Calculated properties

1. Cl_O defect in amorphous InGaZnO4, charge -1, as a chloride ion, with two electrons trapped near it, with Cl bonded to Zn at 2.26 Å, Zn at 2.38 Å: r2SCAN (remark: a learned potential made the glass; in a larger cell the conduction band may take its electrons) highest harmonic wavenumber of the defect with the host atoms frozen 269 cm-1, net atomic charge of that Cl from Bader analysis -0.65 e